| compound | symmetry | theory | result |
|---|---|---|---|
| Pb₂MnPaS₅ | Cmc2₁ | r²SCAN | average volume of lead atoms by Bader partitioning 25.3 Å^3; average volume of manganese atoms by Bader partitioning 13.1 Å^3; average volume of protactinium atoms by Bader partitioning 20.0 Å^3; average volume of sulfur atoms by Bader partitioning 28.3 Å^3 |
| BaSrZnF₆ | P3̄1c | HSE06 | theoretical band-gap energy 7.45 eV |